Simulation summary

Calculations on YLuCu<sub>4</sub>O<sub>8</sub> (space group I-4, tetragonal) with DFT-PBEsol yield a net moment of 0.12 μB per atom.
Calculations on CrCoGe (space group P6<sub>3</sub>/mmc, hexagonal) with PBEsol+SOC yield a net moment of 0.75 μB per atom.
With DFT-PBEsol, we obtain for Nb<sub>2</sub>Fe<sub>3</sub>Co (space group P6<sub>3</sub>/mmc, hexagonal) (at 8 gigapascals) a net moment of 0.33 μB per atom.
Calculations on V<sub>2</sub>IrNi<sub>2</sub>Si<sub>4</sub> (space group P3m1, trigonal) (+2% strain along [0001], no Poisson relaxation) with vdW-DF-C09 yield a net moment of 0.16 μB per atom.
With DFT-PBEsol, we obtain for VPt<sub>3</sub> (space group P6<sub>3</sub>/mmc, hexagonal) a net moment of 0.14 μB per atom. Experiment gives VPt3 (Cu3Au type, Pm-3m) a saturation moment per atom of 0.0253 μB (atomically ordered).
With HISS, we obtain for Mg<sub>4</sub>CeNdSi<sub>4</sub> (space group I4/mmm, tetragonal) a net moment of 0.46 μB per atom.
Calculations on FeIn2SnO6 (space group R-3) (spins alternating (10-11) planes) with DFT-PBEsol yield a net moment of 0.00 μB per atom.
With DFT (LDA), we obtain for MnIr<sub>2</sub>Zn (space group P4/mmm, tetragonal) (remark: not the ground state; doubtful) a net moment of 0.00 μB per atom.
Calculations on Heusler MnCo2Si (space group Fm-3m) (+0.8% biaxial strain in the (001) plane) with WC yield a net moment of 1.25 μB per atom. Experimentally, unstrained MnCo2Si (Fm-3m) has a saturation moment per atom of 1.27 μB (ground state).
Calculations on TiFe<sub>6</sub>Ge<sub>6</sub> (space group Immm, orthorhombic) (in the unit cell of MnFe<sub>6</sub>Ge<sub>6</sub>) with DFT-PBEsol yield a net moment of 0.63 μB per atom.
With LDA+U, we obtain for Cu<sub>2</sub>SnSiCl<sub>12</sub> (space group P-1, triclinic) a net moment of 0.13 μB per atom.
With DFT-PBEsol, we obtain for Mn7Pd9 (space group I4/mmm) a net moment of 0.26 μB per atom.
With rVV10, we obtain for MnFe2Co4Pd2 (space group P3m1) a net moment of 1.29 μB per atom.
Calculations on Co<sub>2</sub>Pd<sub>2</sub>Ni<sub>3</sub> (space group C2/m, monoclinic) with vdW-DF yield a net moment of 0.88 μB per atom.
With DFT-r2SCAN, we obtain for V<sub>2</sub>Co<sub>3</sub>Ni (space group C2, monoclinic) (remark: doubtful) a net moment of 0.52 μB per atom.
With HISS, we obtain for Pt<sub>2</sub>Pd<sub>3</sub>Ni<sub>3</sub> (space group Pmmm, orthorhombic) (remark: doubtful: the cell isn't fully relaxed) a net moment of 0.65 μB per atom.
With DFT-r2SCAN, we obtain for Mn<sub>3</sub>NP (space group Cmcm, orthorhombic) (alternating spin-up and spin-down (100) planes) a net moment of 0.00 μB per atom.
Calculations on Co<sub>2</sub>Ni<sub>3</sub> (space group I4/mmm, tetragonal) with revTPSS yield a net moment of 1.07 μB per atom.
Calculations on WFeNi<sub>6</sub> (space group P4/mmm, tetragonal) with DFT (LDA) yield a net moment of 0.55 μB per atom.
With DFT-r2SCAN, we obtain for CrAgNi<sub>2</sub> (space group F222, orthorhombic) a net moment of 0.00 μB per atom.
Calculations on CuTaVO<sub>6</sub> (space group P-1, triclinic) (P-1 configuration, 67% heteroatomic pairs) with DFT-HSE06 (remark: not the ground state) yield a net moment of 0.11 μB per atom.
Calculations on CsTiSe2 (space group C2/c) (-2% biaxial strain in the (100) plane) with DFT-r2SCAN yield a net moment of 0.25 μB per atom.
Calculations on Mn3N2 (space group I4/mmm) (+3% uniaxial strain along [001], other dimensions held) with DFT-PBEsol (remark: not the ground state) yield a net moment of 1.34 μB per atom.
With MS-B86bl, we obtain for Fe<sub>2</sub>Co<sub>3</sub>Pt<sub>2</sub>Ni (space group Amm2, orthorhombic) a net moment of 1.59 μB per atom.